{"formula": "NiCoVSi3", "sg": "No. 160", "case": "(11-20) slab, 7.6 Å film", "xc": "DFT-PBEsol", "surface energy [J/m^2]": 2.27}
{"formula": "CaSrPCl", "sg": "No. 123", "case": "(110) slab, 12.1 Å film", "xc": "DFT-PBEsol", "surface energy [J/m^2]": 0.34}
{"formula": "RuWO4", "sg": "No. 65", "case": "(100) slab, 10.2 Å film", "xc": "DFT-PBE", "surface energy [J/m^2]": 1.50}
{"formula": "CoAl2", "sg": "I4/mmm", "case": "(001) surface, 8.3 Å film", "xc": "DFT-PBEsol", "surface energy [J/m^2]": 1.83}